Computed values

Calculations on SrRuO$_{3}$ (P2$_{1}$/m) (T = 300 K) with r2SCAN yield a lattice thermal conductivity (a) of 4.6 W/(m K), a lattice thermal conductivity (b) of 15 W/(m K) and a lattice thermal conductivity (c) of 5.8 W/(m K). In the lab, SrRuO3 (perovskite, Pnma) shows a thermal conductivity of 5.97 W/(m K).
Calculations on Y$_{3}$ScO$_{6}$ (R$\bar{3}$) (T = 300 K) with r2SCAN yield a lattice thermal conductivity of 13 W/(m K), an isotopically pure lattice thermal conductivity of 13 W/(m K), a lattice thermal conductivity in 100 nm grains of 6.5 W/(m K), a lattice thermal diffusivity of 5.4 mm²/s, an isochoric heat capacity of 2.34 MJ/(m³ K) and a heat capacity weighted anharmonic linewidth percent of frequency of 1.4.
Calculations on ScGa(BO$_{3}$)$_{2}$ (R$\bar{3}$) (T = 600 K) with r2SCAN yield a lattice thermal conductivity of 7.0 W/(m K), an isotopically pure lattice thermal conductivity of 7.1 W/(m K), a lattice thermal conductivity in 100 nm grains of 5.5 W/(m K), a lattice thermal diffusivity of 1.9 mm²/s, an isochoric heat capacity of 3.76 MJ/(m³ K) and a heat capacity weighted anharmonic linewidth percent of frequency of 2.5.